Q: What does PBEsol give for a (110)-oriented surface of ordered RuGa₀.₅Al₀.₅ (space group P4/mmm) (8.4 Å thick layer)?
A: The work function is 4.8 eV.

Task: estimate the optB88-vdW result for GaAlNi₂Na₄F₁₄ (space group C2/m) (remark: not the ground state; doubtful).
Answer: electron effective mass 4.09 m_e

Task: estimate the LDA result for a (010)-oriented surface of ordered Hf₀.₅Zr₀.₅O₂ (space group P2₁/m) (7.2 Å thick layer).
Answer: computed band gap 3.5 eV

Q: What does PBEsol give for AlY₂LaO₆ (space group Cmc2₁)?
A: The electron effective mass is 0.48 m_e.

Q: What does PBE give for InAlO₃ (space group R3c)?
A: The electron effective mass is 0.27 m_e.

Q: What does r2SCAN give for a neutral Si antisite on the Ge site (4-fold site) in ordered Ge₁.₅Si₁.₅N₄ (space group Imm2) (28 atoms per supercell, pure elements as reference) (remark: doubtful: it includes the strain energy of another functional's geometry)?
A: The formation energy is -1.9 eV.

Q: What does PBE+D3(BJ) give for ordered VS₁.₅Te₀.₅ (space group P3m1)?
A: The density of states within about 0.4 eV of the Fermi level is 0.596 states/eV per atom, the spin polarisation near the Fermi level is -27.17 % and the largest spin moment on one atom is 0.747 μB.

Q: What does PBEsol give for a slab cut parallel to the (110) plane of FeCo (~10 Å thick, outermost Fe replaced by Pt)?
A: The magnetic moment is 1.7 μB/atom.

Task: estimate the PBEsol+D3(BJ) result for a (112̄0)-oriented surface of GaAl₂P₂As (space group P3m1) (3.9 Å thick layer).
Answer: electron affinity 3.7 eV

Q: What does LDA give for a (110)-oriented surface of rocksalt NiO (4.3 Å thick layer) (remark: doubtful)?
A: The surface energy is 1.2 J/m2.

Task: estimate the PET-OMat-S (machine-learned potential) result for a (001)-oriented surface of rutile-type VF₂ (8.1 Å thick layer).
Answer: surface energy 1.0 J/m2

Q: What does PBE give for the (10-10) surface of InGaN2 (space group R-3m) (3.7 Å film)?
A: The work function is 5.2 eV.